* ZB gallium arsenide, Mn in an interstitial position, charge state +2, 5 unpaired electrons, free-carrier scattering neglected: r2SCAN + T-matrix and Boltzmann transport (remark: this method missed its lab check on dopants that give free carriers; the defect's scattering is probably a little low; leaves out scattering by the defect's spin or reorientation) κ_lat(300 K) at a defect concentration of 1×10¹⁷ cm⁻³ 42.5 W m⁻¹ K⁻¹, κph (T = 300 K, n_def = 1 × 10¹⁸ cm⁻³) 42.3 W m⁻¹ K⁻¹, lattice thermal conductivity κl (300 K, 1e19 defects/cm³) 40.4 W m⁻¹ K⁻¹, phonon thermal conductivity at 300 K and a defect density of 1 × 10²⁰ cm⁻³ 30.2 W m⁻¹ K⁻¹, kL (300 K, defect conc. 1e21 cm⁻³) 14.2 W m⁻¹ K⁻¹
* diamond-cubic Ge in Fd-3m, S on Ge's site, charge +2, no free-carrier scattering: r2SCAN + T-matrix and Boltzmann transport (remark: this method missed its lab check on dopants that give free carriers) κ_lat(300 K) at a defect concentration of 1×10¹⁷ cm⁻³ 60.4 W m⁻¹ K⁻¹, κph (T = 300 K, n_def = 1 × 10¹⁸ cm⁻³) 60.1 W m⁻¹ K⁻¹, lattice thermal conductivity κl (300 K, 1e19 defects/cm³) 58.1 W m⁻¹ K⁻¹, phonon thermal conductivity at 300 K and a defect density of 1 × 10²⁰ cm⁻³ 45.7 W m⁻¹ K⁻¹, kL (300 K, defect conc. 1e21 cm⁻³) 21.8 W m⁻¹ K⁻¹
* cubic boron arsenide in F-43m, no. 216, Mo in an interstitial position, uncharged: PBEsol (partly with r2SCAN force constants) + T-matrix and Boltzmann transport (remark: the same calculation in r2SCAN missed its lab check; from a small supercell, whose images affect the defect strongly; the force constants are rough) κ_lat(300 K) at a defect concentration of 1×10¹⁷ cm⁻³ 1200 W m⁻¹ K⁻¹, κph (T = 300 K, n_def = 1 × 10¹⁸ cm⁻³) 888 W m⁻¹ K⁻¹, lattice thermal conductivity κl (300 K, 1e19 defects/cm³) 314 W m⁻¹ K⁻¹, phonon thermal conductivity at 300 K and a defect density of 1 × 10²⁰ cm⁻³ 90.8 W m⁻¹ K⁻¹
* cassiterite (tin dioxide), P substitutional on O, q = +3, P relaxed off-site to a vacancy–interstitial-like geometry, no electron–phonon scattering, defect density 1e20 cm⁻³, isotropic average: PBEsol (partly with r2SCAN force constants) + T-matrix and Boltzmann transport (remark: the same calculation in r2SCAN missed its lab check on dopants that give free carriers) LTC at 300 K with the defect modelled solely by its mass difference ΔM 37.6 W m⁻¹ K⁻¹